DFT results

compound & symmetry & system & functional & remark & result & measured \\
\hline
MoW2Ta (110) & F-43m, #216 & t_film = 6.7 Å & rev-vdW-DF2 & - & electronic DOS in a window of about ±0.2 eV centered on the Fermi energy 1.033 states/eV per atom & - \\
CoRh2 & - & (0001)-oriented slab, ~13 Å thick ({111} of the parent cubic lattice), outermost Rh replaced by Ag & MS-PBEl & - & WF 4.7 eV & - \\
TaNbCo5Ni & P4/mmm & neutral Ni vacancy, 32-atom cell & r2SCAN-L & - & electronic DOS in a window of about ±0.4 eV centered on the Fermi energy 0.916 states/eV per atom & - \\
CoRuMoTi3 & P4mm, #99 & Fe substitutional on Mo, 1 out of 4 & PET-OMat-S (machine-learned potential) & - & substitution energy E_sub -0.5 eV & - \\
FeSr2O3 & Immm, #71 & - & r2SCAN & - & highest spin moment of any atom 3.593 Bohr magnetons & FeSr2O3 (phase not stated): ordered moment 3.1 μB (for Fe) \\
AlFeCo2 & Fm-3m, #225 & W substitutional on Co, 1 out of 16 & LDA & - & electronic DOS in a window of about ±0.4 eV centered on the Fermi energy 0.724 states/eV per atom; degree of spin polarisation around EF -34.41 %; total spin magnetic moment of the cell 35.76 Bohr magnetons; highest spin moment of any atom 2.623 Bohr magnetons & - \\
Cu3AgCd2Si2S4Te4 & C2 & - & r2SCAN & - & orientationally averaged effective hole mass (harmonic average) 0.524 m₀; E_mix (ref. Cu2CdSiS2Te2 and Ag2CdSiS2Te2, both Fmm2) 3.655 meV atom⁻¹ & - \\
RhNbSb (110) & F-43m, #216 & t_film = 4.3 Å & PBEsol & - & WF 4.4 eV & - \\
GaReSi & P4/nmm, #129 & - & HSE06 & doubtful: it includes the strain energy of another functional's geometry & ΔHf -0.4 eV per atom & - \\
6H-Ru2CaBa3O9 & - & Te substitutional on Ru, 1 out of 4 & HSE06 & not the ground state & substitution energy E_sub -1.7 eV & - \\
SnGe8Si3 & Pm & neutral Si-on-Ge antisite (site 8 of 8), 24-atom cell, from the pure elements & TPSS & doubtful: it includes the strain energy of another functional's geometry & energy of formation 0.0 eV & - \\
SnLaSe & I4/mmm, #139 & - & PBEsol & - & ΔHf -1.4 eV per atom & - \\
Hf6NO & R-3, #148 & C substitutional on N, 1 out of 4 & rev-vdW-DF2 & - & electronic DOS in a window of about ±0.4 eV centered on the Fermi energy 0.532 states/eV per atom & - \\
Mo2TiWS8 & Pmm2, #25 & Re substitutional on Mo (site 2 of 2), 1 out of 4 & rVV10 & - & electronic DOS in a window of about ±0.4 eV centered on the Fermi energy 0.262 states/eV per atom & - \\
AuPt2Ni2Sc & Imm2, #44 & - & PBEsol & - & electronic DOS in a window of about ±0.4 eV centered on the Fermi energy 0.854 states/eV per atom; Hill-averaged shear modulus GH 84.55 GPa; VRH Young's modulus 222.3 GPa; highest zone-center phonon frequency of the computed cell 339.4 cm-1; Voigt-Reuss-Hill Poisson ratio ν_VRH 0.315; longitudinal acoustic velocity (polycrystalline average) 4.707 km s⁻¹ & - \\
Nb5ZrN6 & R32, #155 & neutral Nb antisite on the Zr site, 48-atom supercell, elemental reference states & r2SCAN & - & energy of formation 1.0 eV & - \\